Simulation summary

## Sc on W's site in free-standing monolayer 2H-WSe2
HSE06 hybrid DFT results
remark: a further charge may be stable
most stable charge with Fermi level in mid gap: -1 e
highest stable charge: 0.00 e
lowest stable charge: -2 e

## Σ37 (610)[001] symmetric tilt grain boundary in fcc Ag
r2SCAN meta-GGA results
radius of the largest interstitial hole, to the nearest nucleus: 2.34 Å

## hydrogen-passivated silicon (001) 2×1 surface with one Ge neighbour in the top layer, at the nearest equivalent site not bonded to the reaction site, reaction H* + H* → H2(g) (recombinative desorption) at neighbouring atoms of two dimers in one row (Si-H and Si-H), 2.36 nm² slab cell
RPBE//r2SCAN+rVV10 results
remark: r2SCAN+rVV10 missed its lab check on barriers
activation barrier: 2.12 eV
reverse barrier (from the adsorbed products): 0.01 eV
overall barrier (largest rise from any state to a later one, desorption included): 2.12 eV

## bare Si(100) slab with p(2×2) dimer buckling, N atom (bonded to 2 C and Zr) of intact adsorbed ZrCp(NMe2)3, at a coverage of 0.85/nm²
PBEsol ΔSCF on r2SCAN+rVV10 geometries results
remark: not checked against measurements; partly dissociated, with a bond stretched by over 18%
core-level N 1s binding-energy shift (relative to N bonded to 2 C and Zr in gaseous ZrCp(NMe2)3): 0.20 eV

## gas-phase ion-pair formation e⁻ + BMe2(NMe3) → BMe(NMe3)⁺ + CH3⁻ + e⁻
B2GP-PLYP-D3(BJ)//ωB97X-D3(BJ) results
remark: not checked against measurements
thermochemical threshold energy at 0 K: 8.81 eV

## fcc Rh bicrystal boundary of Σ3 asymmetric tilt type, (441)∥(225), tilt axis [11̄0]
r2SCAN meta-GGA results
shortest Rh-Rh distance: 2.57 Å

## AlCpI adsorbed on Al/Co-terminated CoAl(110)
rev-vdW-DF2 results
Al-I bond length within the adsorbate: 2.53 Å

## IrAl [Pm-3m], interstitial Cl, most stable site, Cl next to 2 Al and 2 Ir
r2SCAN meta-GGA results
remark: the real crystal is probably full of vacancies, unlike this ideal one; rough, from a coarse k-mesh
relaxation volume: 26.7 Å³

## wurtzite GaN with Sc on 50% of the cation sites, with the dopants filling adjacent basal planes in turn, stress-free, Ga24Sc24N48 cell
r2SCAN+rVV10 results
volume per cation site: 25.59 Å³
c/a ratio: 1.591
mean internal parameter u: 0.3834

## hydroxylated monoclinic HfO₂(1̄11) with 2.3 terminal and 2.3 bridging OH/nm², reaction O-H* + Hf(NEtMe)4 → O-Hf(NEtMe)3* + HNEtMe (first ligand exchange), 1.31 nm² slab cell
ωB97M-V//r2SCAN+rVV10 results
remark: r2SCAN+rVV10 missed its lab check on barriers; a lower path may exist
activation barrier (from the adsorbed state): 0.28 eV
transition-state energy (relative to the separated reactants): -2.63 eV
reverse barrier (from the adsorbed products): 0.87 eV

## MeNH2 adsorbed on hydroxylated anatase TiO2(001), with 4.7 terminal OH per nm², coverage 0.78 per nm², reacted: CH6N (with H from the surface, unbound)
rev-vdW-DF2//r2SCAN+rVV10 results
remark: not checked against measurements; the real surface's reconstruction is left out; other products may be lower
reactive adsorption energy from the gas (negative if exothermic): -1.15 eV

## bare Pt(111), one impact of a neutral 6.8 eV Xe atom, incident at 45° from the normal, on a line that passes 1.37 Å from Pt at the top and 0.74 Å from Pt at the top, slab at 0 K, depths below the host's highest atom, negative above it
r2SCAN molecular dynamics results
remark: one trajectory, not a mean
kinetic energy of the projectile (at 1.3 fs): 6.86 eV
kinetic energy of the projectile (at 24 fs): 6.89 eV
kinetic energy of the projectile (at 44.4 fs): 6.90 eV
kinetic energy of the projectile (at 64.9 fs): 6.79 eV
kinetic energy of the projectile (at 85.6 fs): 6.41 eV
kinetic energy of the projectile (at 107.9 fs): 4.33 eV

## amorphous In-Ga-Zn oxide (In:Ga:Zn = 2:3:1), O atom (bonded to 1 In, 1 Ga and 1 Zn; to 1 In and 2 Ga without the defect; 1.71 Å from the defect) at interstitial H (charge +1; as a hydroxyl; nearest metals Ga at 2.4 Å, In at 2.6 Å, In at 2.9 Å, Zn at 3.0 Å and Ga at 3.1 Å)
r2SCAN meta-GGA results
remark: such values missed their lab check; a learned potential made the glass; includes a lasting rearrangement of the glass
quadrupole coupling C_Q of ¹⁷O: 3.32 MHz
field-gradient asymmetry η: 0.72

## an O vacancy with added N near the interface of amorphous HfO2 on amorphous InGa3Zn2O8, 2.5 Å into the amorphous InGa3Zn2O8 from interface 1
HISS results
remark: one site in one model; includes a wider rearrangement of the stack; not checked against measurements
binding energy (positive if bound) relative to a free N atom (charge +1 before and after): 3.83 eV
binding energy (positive if bound) relative to a free N atom (charge 0 before and after): 4.04 eV
binding energy (positive if bound) relative to a free N atom (Fermi level at the CBM of amorphous InGa3Zn2O8): 4.36 eV

## C2 adsorbed on Ni-terminated δ-Ni₂Si(100) (axes b < a < c)
r2SCAN+rVV10//rev-vdW-DF2 results
remark: the same calculation in rev-vdW-DF2 missed its lab check
formation energy (against CH4(g) and H2(g)): 4.12 eV

## germanium-I, carbon at an interstitial site, at the measured lattice, charge +1, C2v symmetry, local vibrational mode: the 2nd highest of 2
r2SCAN meta-GGA results
share of the mode's kinetic energy (on the defect's C): 0.92
share of the mode's kinetic energy (on a Ge 1.94 Å from the defect's C, the higher in share of 2 such): 0.04
share of the mode's kinetic energy (on a Ge 1.94 Å from the defect's C, the lower in share of 2 such): 0.04
angle of the motion from a ⟨110⟩ direction (for the defect's C): 0 degrees

## gas-phase ion-pair formation e⁻ + SiCl3(Me-amd) → SiCl3⁻ + Me-amd⁺ (rearranged) + e⁻, Me-amd: N,N'-dimethylacetamidinato
PBE0-D3(BJ)//ωB97X-D3(BJ) results
remark: not checked against measurements
thermochemical threshold energy at 0 K: 9.60 eV

## the gas-phase dissociative ionization e⁻ + SiCpF2 → SiCpF + F⁺ + 2 e⁻
PBE0-D3(BJ)//ωB97X-D3(BJ) results
remark: not checked against measurements
thermochemical threshold energy at 0 K: 21.68 eV

## single Br-for-Al substitution in the terminating Al plane of Al₃Ti(110), Br moves off-site on relaxation
RPBE on rescaled rev-vdW-DF2 geometries results
remark: the same calculation in rev-vdW-DF2 missed its lab check on pure metals
substitution energy (Br taken from gaseous HBr minus ½ H2, Al returned to solid Al): -0.23 eV
segregation energy (from the like site 5.4 Å deep, negative if this site is favored): -2.83 eV

## gaseous dioxane, name: 1,4-dioxane
B2GP-PLYP-D3(BJ)//ωB97X-D3(BJ) results
vertical ionization energy: 9.20 eV
adiabatic ionization energy: 8.83 eV

## aqueous cleavage of the Si-Si bond of SiH3-SiH3 (a cluster model of silicon) by water (helped by HF), reactants plus 3 explicit H2O, etchant conc. 1 M, direct non-adduct route
ωB97M-V/SMD//B3LYP-D4 results
remark: this method missed its lab check; the change with temperature is unreliable
Gibbs energy barrier at 80 °C (largest rise from the reactants or any minimum reached first): 146.3 kJ/mol
log10 of the Eyring rate per bond in s⁻¹ (80 °C, 1 mol/L of etchant): -8.8

## PF3 adsorbed on hydroxylated α-Al2O3(0001), with 15.3 bridging OH per nm², coverage 0.73 per nm², intact
r2SCAN+rVV10 results
deformation energy of the surface: 0.03 eV
deformation energy of the adsorbate: 0.02 eV
interaction energy of the deformed adsorbate and surface: -0.55 eV
nonlocal dispersion term of the adsorption energy: -0.20 eV
zero-point energy change on adsorption: 0.02 eV
highest harmonic wavenumber of the adsorbate: 842 cm-1

## polycrystalline gold (fcc) interconnect line with a 1 nm insulating liner, aspect ratio of 2, T = 295 K, totally diffuse walls, grain length matching line width
r2SCAN + a Boltzmann-Landauer line model results
remark: not checked against measurements; some of the line model's inputs missed their lab checks; the functionals differ widely on the bulk resistivity; the grain boundaries' resistance may not be converged; the grain boundaries' resistance may depend on the cell
resistance per length (8 nm wide trench): 1810 Ω/μm
resistance per length (10 nm wide trench): 858 Ω/μm
resistance per length (15 nm wide trench): 244 Ω/μm
resistance per length (20 nm wide trench): 106 Ω/μm
resistance per length (50 nm wide trench): 9.48 Ω/μm
resistance per length (12 nm wide trench): 481 Ω/μm

## Al_Si substitutional defect at the coincidence-site interface of tetragonal-phase MoSi₂(110) and Ti-terminated TiN(111), Γ = 1/0.71 atoms/nm², 4:9 interface supercell, twisted by 0.1°, TiN lattice strained 0.9% and 0.6%
DFT (PBEsol) results
remark: not checked against measurements; an idealized interface, with no sites tried inside the TiN
segregation energy from a substitutional site in bulk MoSi2 (negative if bound) (most stable site): -0.01 eV